Calculated properties

According to HSE06 on r2SCAN geometries, an In atom (neighbours O at 2.00, 2.06, 2.07, 2.19 and 2.64 Å; nearest metal Ga at 3.27 Å; 4.62 Å from the defect) at an O vacancy holding two H (charge +1; as H2; the missing O was bonded to 1 In and 2 Ga; nearest metals Ga at 2.1 Å, In at 2.5 Å, Ga at 2.6 Å, Ga at 2.9 Å and Ga at 3.4 Å) in amorphous InGaZnO_x (In/Ga/Zn molar ratio 1/4/1) (remark: a learned potential made the glass; this form is never the stable one in HSE06) has a net s spin on the atom (in its PAW sphere) of 0.003 electrons, a net p spin on the atom (in its PAW sphere) of 0.001 electrons and a net d spin on the atom (in its PAW sphere) of 0.000 electrons.
At the r2SCAN meta-GGA level, an H atom (neighbours Zn at 1.68 Å (which has 3 O); nearest O at 2.55 and 2.87 Å) with the most spin in its sphere at interstitial H (charge 0; as H on metal; nearest metals Zn at 1.7 Å, Zn at 2.8 Å, Ga at 3.2 Å, Ga at 3.3 Å and Ga at 3.4 Å) in amorphous Ga-Zn oxide (Ga:Zn = 2:1) (remark: a learned potential made the glass; this form is never the stable one in HSE06) shows a net s spin on the atom (in its PAW sphere) of 0.253 electrons.